DFT results

r2SCAN with half a core hole predicts that an O atom (neighbours Ga at 1.85 Å (which has 4 O), Zn at 1.94 Å (4 O), Zn at 1.99 Å (4 O); 2.36 Å from the defect) at an O vacancy (charge +2; the missing O was bonded to 1 Ga and 2 Zn; nearest metals Zn at 2.0 Å, Zn at 2.7 Å, Ga at 2.7 Å, Zn at 2.8 Å and Zn at 3.0 Å) in amorphous Ga-Zn oxide (Ga:Zn = 1:5) (remark: such values missed their lab check; a learned potential made the glass; includes a lasting rearrangement of the glass) has an O K-edge XANES onset shift (same atom, with defect minus without) of -0.21 eV and a shift in the center of gravity of the O K-edge absorption relative to the same atom without the defect of 0.08 eV.
r2SCAN with a full core hole gives an O atom (neighbours Zn at 1.93 Å (which has 4 O), Zn at 1.96 Å (4 O), Zn at 2.00 Å (4 O), In at 2.29 Å (5 O); 2.48 Å from the defect) at an O vacancy (charge +2; the missing O was bonded to 1 In, 1 Ga and 2 Zn; nearest metals Zn at 2.1 Å, Zn at 2.1 Å, In at 2.4 Å, Ga at 2.6 Å and In at 3.0 Å) in amorphous multicomponent oxide with In, Ga and Zn cations in a mole ratio of 2:1:3 (remark: such values missed their lab check; a learned potential made the glass) an O K-edge XANES onset shift (same atom, with defect minus without) of -0.03 eV and a shift in the center of gravity of the O K-edge absorption relative to the same atom without the defect of 0.08 eV.
r2SCAN with a full core hole gives an O atom (of a hydroxyl; neighbours Ga at 1.91 Å (which has 4 O), Zn at 2.19 Å (4 O), In at 2.37 Å (6 O); H at 0.989 Å; 0.99 Å from the defect) at interstitial H (charge +1; as a hydroxyl; nearest metals Ga at 2.3 Å, Zn at 2.3 Å, Ga at 2.4 Å, Ga at 2.5 Å and In at 2.8 Å) in amorphous multicomponent oxide with In, Ga and Zn cations in a mole ratio of 1:4:1 (remark: such values missed their lab check; a learned potential made the glass) an O K-edge XANES onset shift (same atom, with defect minus without) of 2.00 eV and a shift in the center of gravity of the O K-edge absorption relative to the same atom without the defect of 1.00 eV.
r2SCAN with a full core hole predicts that an O atom (of a hydroxyl; neighbours Zn at 2.06 Å (which has 4 O), Zn at 2.07 Å (4 O), Zn at 2.12 Å (4 O); H at 0.972 Å; 0.97 Å from the defect) at interstitial H (charge +1; as a hydroxyl; nearest metals Zn at 2.3 Å, Zn at 2.4 Å, Zn at 2.5 Å, Zn at 2.8 Å and In at 3.3 Å) in indium zinc oxide (amorphous, 1 In per 3 Zn) (remark: such values missed their lab check; a learned potential made the glass; includes a lasting rearrangement of the glass) has an O K-edge XANES onset shift (same atom, with defect minus without) of 1.88 eV and a shift in the center of gravity of the O K-edge absorption relative to the same atom without the defect of 0.46 eV.
r2SCAN with half a core hole predicts that an O atom (of a hydroxyl; neighbours In at 2.21 Å (which has 6 O), In at 2.24 Å (5 O), In at 2.37 Å (6 O); H at 0.992 Å; 0.99 Å from the defect) at interstitial H (charge +1; as a hydroxyl; nearest metals Ga at 2.5 Å, In at 2.6 Å, In at 2.6 Å, In at 2.9 Å and In at 3.1 Å) in amorphous multicomponent oxide with In, Ga and Zn cations in a mole ratio of 5:1:3 (remark: such values missed their lab check; a learned potential made the glass) has an O K-edge XANES onset shift (same atom, with defect minus without) of 1.88 eV and a shift in the center of gravity of the O K-edge absorption relative to the same atom without the defect of 1.61 eV.
LAK with a full core hole on r2SCAN geometries gives an O atom (of a hydroxyl; neighbours In at 2.15 Å (which has 5 O), In at 2.34 Å (6 O), In at 2.52 Å (5 O); H at 0.978 Å; 0.98 Å from the defect) at interstitial H (charge +1; as a hydroxyl; nearest metals In at 2.6 Å, In at 2.7 Å, In at 2.8 Å, In at 2.9 Å and Ga at 3.1 Å) in amorphous multicomponent oxide with In, Ga and Zn cations in a mole ratio of 4:2:3 (remark: such values missed their lab check; a learned potential made the glass) an O K-edge XANES onset shift (same atom, with defect minus without) of 2.38 eV and a shift in the center of gravity of the O K-edge absorption relative to the same atom without the defect of 0.78 eV.
r2SCAN with half a core hole gives an O atom (neighbours In at 2.14 Å (which has 5 O), In at 2.19 Å (5 O), In at 2.31 Å (4 O), In at 2.54 Å (6 O); 2.1 Å from the defect) at an O vacancy (charge 0; the missing O was bonded to 3 In; nearest metals In at 1.9 Å, In at 2.0 Å, In at 2.5 Å, Zn at 3.0 Å and Zn at 3.1 Å) in indium zinc oxide (amorphous, 2 In per 1 Zn) (remark: such values missed their lab check; a learned potential made the glass) an O K-edge XANES onset shift (same atom, with defect minus without) of -0.30 eV and a shift in the center of gravity of the O K-edge absorption relative to the same atom without the defect of -0.06 eV.
r2SCAN with half a core hole gives an O atom (neighbours Ga at 1.89 Å (which has 4 O), Ga at 1.92 Å (4 O), Ga at 1.94 Å (4 O); 2.19 Å from the defect) at an O vacancy (charge +2; the missing O was bonded to 3 Ga; nearest metals Ga at 1.7 Å, Ga at 1.9 Å, Ga at 2.5 Å, Ga at 3.3 Å and Zn at 3.3 Å) in gallium zinc oxide (amorphous, 2 Ga per 1 Zn) (remark: such values missed their lab check; a learned potential made the glass; includes a lasting rearrangement of the glass) an O K-edge XANES onset shift (same atom, with defect minus without) of 0.37 eV and a shift in the center of gravity of the O K-edge absorption relative to the same atom without the defect of -0.30 eV.
r2SCAN with a full core hole gives an O atom (neighbours Zn at 1.99 Å (which has 4 O), Zn at 2.01 Å (4 O), Zn at 2.01 Å (4 O), In at 2.08 Å (4 O); 2.63 Å from the defect) at an O vacancy (charge 0; the missing O was bonded to 2 In and 1 Zn; nearest metals In at 1.6 Å, Zn at 1.6 Å, In at 2.1 Å, Zn at 2.9 Å and Zn at 3.2 Å) in amorphous In-Zn oxide (In:Zn = 1:2) (remark: such values missed their lab check; a learned potential made the glass) an O K-edge XANES onset shift (same atom, with defect minus without) of -0.79 eV and a shift in the center of gravity of the O K-edge absorption relative to the same atom without the defect of -0.18 eV.
LAK with a full core hole on r2SCAN geometries gives an O atom (neighbours Zn at 1.82 Å (which has 3 O), In at 2.10 Å (5 O), In at 2.23 Å (5 O); 3.91 Å from the defect) at an O vacancy (charge 0; the missing O was bonded to 3 In and 1 Ga; nearest metals In at 2.0 Å, Ga at 2.0 Å, In at 2.2 Å, In at 2.5 Å and Zn at 3.5 Å) in low-density a-InGaZnO4 (ρ = 4.75 g/cm³) (remark: such values missed their lab check; a learned potential made the glass) an O K-edge XANES onset shift (same atom, with defect minus without) of -0.45 eV and a shift in the center of gravity of the O K-edge absorption relative to the same atom without the defect of -0.10 eV.
r2SCAN with half a core hole predicts that an O atom (of a hydroxyl; neighbours In at 2.24 Å (which has 6 O), In at 2.25 Å (5 O), Zn at 2.27 Å (5 O); H at 0.970 Å; 0.97 Å from the defect) at interstitial H (charge +1; as a hydroxyl; nearest metals In at 2.6 Å, In at 2.6 Å, Zn at 2.7 Å, Zn at 2.7 Å and In at 3.0 Å) in amorphous multicomponent oxide with In, Ga and Zn cations in a mole ratio of 5:1:6 (remark: such values missed their lab check; a learned potential made the glass) has an O K-edge XANES onset shift (same atom, with defect minus without) of 2.33 eV and a shift in the center of gravity of the O K-edge absorption relative to the same atom without the defect of 1.44 eV.
r2SCAN with a full core hole gives an O atom (neighbours Ga at 1.85 Å (which has 4 O), Ga at 2.00 Å (6 O), Zn at 2.04 Å (4 O), Zn at 2.18 Å (3 O); 2.87 Å from the defect) at an O vacancy (charge 0; the missing O was bonded to 1 Ga and 2 Zn; nearest metals Zn at 1.4 Å, Ga at 1.7 Å, Zn at 1.9 Å, Ga at 3.1 Å and Ga at 3.4 Å) in gallium zinc oxide (amorphous, 1 Ga per 1 Zn) (remark: such values missed their lab check; a learned potential made the glass) an O K-edge XANES onset shift (same atom, with defect minus without) of -0.36 eV and a shift in the center of gravity of the O K-edge absorption relative to the same atom without the defect of 0.00 eV.
LAK with a full core hole on r2SCAN geometries gives an O atom (neighbours Ga at 1.80 Å (which has 4 O), Ga at 1.97 Å (5 O), Zn at 2.03 Å (4 O), Zn at 2.49 Å (5 O); 2.17 Å from the defect) at an O vacancy (charge +2; the missing O was bonded to 2 Ga and 2 Zn; nearest metals Ga at 2.1 Å, Zn at 2.2 Å, Zn at 2.5 Å, Ga at 2.6 Å and Ga at 3.4 Å) in amorphous In-Ga-Zn oxide (In:Ga:Zn = 1:2:1) (remark: such values missed their lab check; a learned potential made the glass) an O K-edge XANES onset shift (same atom, with defect minus without) of -0.55 eV and a shift in the center of gravity of the O K-edge absorption relative to the same atom without the defect of -0.65 eV.
r2SCAN with half a core hole gives a hydroxyl's O at interstitial H (charge +1) in In2O3 (amorphous) (remark: such values missed their lab check; a learned potential made the glass; some sites aren't minima in HSE06; some sites include a lasting rearrangement of the glass) a mean shift of the O K-edge absorption onset relative to the same atom in the defect-free structure (29 sites) of 2.25 eV, a defect-induced shift of the O K-edge XAS onset for the same atom (lowest of 29 sites) of 1.48 eV, a shift of the O K-edge absorption threshold with respect to the same atom in the absence of the defect, maximum across 29 sites of 2.85 eV, a site-to-site variation in the shift of the oxygen K-edge onset (1σ, 29 sites) of 0.34 eV, an average defect-induced shift in the absorption onset of the O K edge, same atom with and without the defect, for the 6 absorbing sites bonded to 2 In of 2.03 eV and an average defect-induced shift in the absorption onset of the O K edge, same atom with and without the defect, for the 22 absorbing sites bonded to 3 In of 2.31 eV.
r2SCAN with half a core hole gives an O atom (of a hydroxyl; neighbours Ga at 1.88 Å (which has 4 O), Zn at 1.99 Å (4 O); H at 0.989 Å; 0.99 Å from the defect) at interstitial H (charge +1; as a hydroxyl; nearest metals Ga at 2.4 Å, Zn at 2.4 Å, Zn at 2.4 Å, Zn at 2.7 Å and Zn at 2.9 Å) in amorphous Ga-Zn oxide (Ga:Zn = 1:2) (remark: such values missed their lab check; a learned potential made the glass; includes a lasting rearrangement of the glass) an O K-edge XANES onset shift (same atom, with defect minus without) of 1.96 eV and a shift in the center of gravity of the O K-edge absorption relative to the same atom without the defect of 1.39 eV.
r2SCAN with a full core hole gives an O atom (neighbours Zn at 2.00 Å (which has 5 O), In at 2.09 Å (6 O), In at 2.12 Å (6 O); 2.66 Å from the defect) at an O vacancy (charge +2; the missing O was bonded to 4 In; nearest metals In at 2.0 Å, In at 2.5 Å, In at 2.9 Å, In at 3.0 Å and Zn at 3.2 Å) in indium zinc oxide (amorphous, 5 In per 1 Zn) (remark: such values missed their lab check; a learned potential made the glass; includes a lasting rearrangement of the glass) an O K-edge XANES onset shift (same atom, with defect minus without) of -0.38 eV and a shift in the center of gravity of the O K-edge absorption relative to the same atom without the defect of -0.07 eV.
LAK with a full core hole on r2SCAN geometries gives an O atom (neighbours Ga at 1.88 Å (which has 5 O), Zn at 2.07 Å (5 O), In at 2.08 Å (5 O), Zn at 2.27 Å (5 O); 3.16 Å from the defect) at an O vacancy (charge +2; the missing O was bonded to 3 In; nearest metals In at 2.5 Å, In at 2.6 Å, In at 3.0 Å, Zn at 3.2 Å and Zn at 3.4 Å) in amorphous In-Ga-Zn oxide (In:Ga:Zn = 3:1:2) (remark: such values missed their lab check; a learned potential made the glass) an O K-edge XANES onset shift (same atom, with defect minus without) of -0.43 eV and a shift in the center of gravity of the O K-edge absorption relative to the same atom without the defect of 0.60 eV.
r2SCAN with half a core hole gives an O atom (neighbours In at 2.06 Å (which has 5 O), In at 2.06 Å (5 O), In at 2.11 Å (6 O); 2.77 Å from the defect) at an O vacancy (charge 0; the missing O was bonded to 3 In and 1 Ga; nearest metals Ga at 1.5 Å, In at 2.0 Å, In at 2.4 Å, In at 2.5 Å and Ga at 3.5 Å) in amorphous In-Ga oxide (In:Ga = 1:1) (remark: such values missed their lab check; a learned potential made the glass) an O K-edge XANES onset shift (same atom, with defect minus without) of -0.09 eV and a shift in the center of gravity of the O K-edge absorption relative to the same atom without the defect of -0.13 eV.
LAK with a full core hole on r2SCAN geometries gives an O atom (of a hydroxyl; neighbours Ga at 1.92 Å (which has 5 O), In at 2.18 Å (5 O); H at 0.980 Å; 0.98 Å from the defect) at interstitial H (charge +1; as a hydroxyl; nearest metals Ga at 2.5 Å, In at 2.6 Å, Zn at 2.7 Å, Ga at 2.9 Å and Ga at 3.3 Å) in amorphous multicomponent oxide with In, Ga and Zn cations in a mole ratio of 1:3:2 (remark: such values missed their lab check; a learned potential made the glass) an O K-edge XANES onset shift (same atom, with defect minus without) of 2.08 eV and a shift in the center of gravity of the O K-edge absorption relative to the same atom without the defect of 0.58 eV.
LAK with a full core hole on r2SCAN geometries predicts that an O atom (neighbours Zn at 2.02 Å (which has 4 O), In at 2.12 Å (5 O), In at 2.16 Å (5 O), Zn at 2.26 Å (4 O); 1.61 Å from the defect) at an O vacancy (charge +2; the missing O was bonded to 2 In and 2 Zn; nearest metals Zn at 2.1 Å, Zn at 2.2 Å, In at 2.3 Å, In at 2.8 Å and In at 3.3 Å) in indium zinc oxide (amorphous, 1 In per 1 Zn) (remark: such values missed their lab check; a learned potential made the glass) has an O K-edge XANES onset shift (same atom, with defect minus without) of 0.05 eV and a shift in the center of gravity of the O K-edge absorption relative to the same atom without the defect of -0.34 eV.
LAK with a full core hole on r2SCAN geometries gives an O atom (neighbours Ga at 1.86 Å (which has 4 O), Ga at 1.89 Å (4 O), Ga at 1.98 Å (4 O); 1.81 Å from the defect) at an O vacancy (charge +2; the missing O was bonded to 3 Ga; nearest metals Ga at 1.8 Å, Ga at 2.4 Å, Ga at 2.6 Å, Ga at 2.9 Å and Ga at 3.3 Å) in gallium zinc oxide (amorphous, 5 Ga per 1 Zn) (remark: such values missed their lab check; a learned potential made the glass; includes a lasting rearrangement of the glass) an O K-edge XANES onset shift (same atom, with defect minus without) of -0.28 eV and a shift in the center of gravity of the O K-edge absorption relative to the same atom without the defect of -0.41 eV.
LAK with a full core hole on r2SCAN geometries gives an O atom (neighbours Ga at 1.96 Å (which has 4 O), Ga at 1.97 Å (4 O), In at 2.17 Å (4 O); 2.24 Å from the defect) at an O vacancy (charge +2; the missing O was bonded to 3 In and 1 Ga; nearest metals Ga at 2.0 Å, In at 2.3 Å, In at 2.7 Å, In at 2.8 Å and In at 3.1 Å) in indium gallium oxide (amorphous, 3 In per 1 Ga) (remark: such values missed their lab check; a learned potential made the glass) an O K-edge XANES onset shift (same atom, with defect minus without) of 0.34 eV and a shift in the center of gravity of the O K-edge absorption relative to the same atom without the defect of 0.09 eV.
r2SCAN with a full core hole predicts that an O atom (neighbours Ga at 1.87 Å (which has 6 O), In at 2.08 Å (6 O), In at 2.12 Å (5 O); 3.84 Å from the defect) at an O vacancy (charge +2; the missing O was bonded to 2 In and 2 Zn; nearest metals In at 1.8 Å, Zn at 2.0 Å, Zn at 2.3 Å, In at 3.0 Å and Ga at 3.3 Å) in amorphous multicomponent oxide with In, Ga and Zn cations in a mole ratio of 2:3:1 (remark: such values missed their lab check; a learned potential made the glass) has an O K-edge XANES onset shift (same atom, with defect minus without) of 0.02 eV and a shift in the center of gravity of the O K-edge absorption relative to the same atom without the defect of 0.12 eV.
LAK with a full core hole on r2SCAN geometries gives an O atom (neighbours In at 2.06 Å (which has 5 O), In at 2.10 Å (5 O), In at 2.17 Å (5 O); 2.54 Å from the defect) at an O vacancy (charge 0; the missing O was bonded to 3 In and 1 Ga; nearest metals Ga at 1.5 Å, In at 2.2 Å, In at 2.2 Å, In at 2.8 Å and In at 3.6 Å) in amorphous multicomponent oxide with In, Ga and Zn cations in a mole ratio of 10:1:1 (remark: such values missed their lab check; a learned potential made the glass; the structure isn't a minimum in HSE06; includes a lasting rearrangement of the glass) an O K-edge XANES onset shift (same atom, with defect minus without) of -0.10 eV and a shift in the center of gravity of the O K-edge absorption relative to the same atom without the defect of -0.26 eV.
r2SCAN with half a core hole gives an O atom (neighbours Ga at 1.91 Å (which has 3 O), Zn at 2.11 Å (4 O), In at 2.12 Å (5 O), In at 2.31 Å (6 O); 2.36 Å from the defect) at an O vacancy (charge 0; the missing O was bonded to 1 In, 1 Ga and 1 Zn; nearest metals Ga at 1.4 Å, In at 1.8 Å, Zn at 2.4 Å, Zn at 3.2 Å and Zn at 3.3 Å) in amorphous multicomponent oxide with In, Ga and Zn cations in a mole ratio of 1:1:2 (remark: such values missed their lab check; a learned potential made the glass) an O K-edge XANES onset shift (same atom, with defect minus without) of -0.15 eV and a shift in the center of gravity of the O K-edge absorption relative to the same atom without the defect of -0.04 eV.
LAK with a full core hole on r2SCAN geometries gives the O atom (of those within 4 Å) whose 1s level changes most at an O vacancy (charge +2) in amorphous multicomponent oxide with In, Ga and Zn cations in a mole ratio of 2:1:2 (remark: such values missed their lab check; a learned potential made the glass; some sites include a lasting rearrangement of the glass) a mean shift of the O K-edge absorption onset relative to the same atom in the defect-free structure (31 sites) of -0.20 eV, a defect-induced shift of the O K-edge XAS onset for the same atom (lowest of 31 sites) of -1.38 eV, a shift of the O K-edge absorption threshold with respect to the same atom in the absence of the defect, maximum across 31 sites of 0.97 eV, a site-to-site variation in the shift of the oxygen K-edge onset (1σ, 31 sites) of 0.49 eV, an E_onset(defect) − E_onset(defect-free) for the O K edge of the same atom, averaged over the 3 sites bound to 2 In and 1 Ga of -0.21 eV and a per-atom defect-induced shift of the O K-edge onset, averaged over the 5 O sites coordinated by 2 In, 1 Ga and 1 Zn of -0.34 eV.
r2SCAN with half a core hole gives an O atom (neighbours Zn at 1.98 Å (which has 4 O), In at 2.11 Å (6 O), In at 2.18 Å (6 O), In at 2.19 Å (5 O); 2.28 Å from the defect) at an O vacancy (charge +2; the missing O was bonded to 3 In and 1 Zn; nearest metals In at 2.2 Å, In at 2.4 Å, In at 2.4 Å, Zn at 2.9 Å and Ga at 3.5 Å) in amorphous multicomponent oxide with In, Ga and Zn cations in a mole ratio of 2:1:1 (remark: such values missed their lab check; a learned potential made the glass; includes a lasting rearrangement of the glass) an O K-edge XANES onset shift (same atom, with defect minus without) of 0.05 eV and a shift in the center of gravity of the O K-edge absorption relative to the same atom without the defect of -0.14 eV.
r2SCAN with a full core hole predicts that a hydroxyl's O at interstitial H (charge +1) in amorphous multicomponent oxide with In, Ga and Zn cations in a mole ratio of 3:1:1 (remark: such values missed their lab check; a learned potential made the glass; some sites aren't minima in HSE06; some sites include a lasting rearrangement of the glass) has a mean shift of the O K-edge absorption onset relative to the same atom in the defect-free structure (32 sites) of 1.90 eV, a defect-induced shift of the O K-edge XAS onset for the same atom (lowest of 32 sites) of 0.93 eV, a shift of the O K-edge absorption threshold with respect to the same atom in the absence of the defect, maximum across 32 sites of 2.43 eV, a site-to-site variation in the shift of the oxygen K-edge onset (1σ, 32 sites) of 0.34 eV, an E_onset(defect) − E_onset(defect-free) for the O K edge of the same atom, averaged over the 5 sites bound to 2 In and 1 Zn of 1.92 eV and an average defect-induced shift in the absorption onset of the O K edge, same atom with and without the defect, for the 13 absorbing sites bonded to 3 In of 1.98 eV.